DFT results

Within r2SCAN, CsZn2GaSe4 (I222) is found to have a volume of 31 Å³ per atom.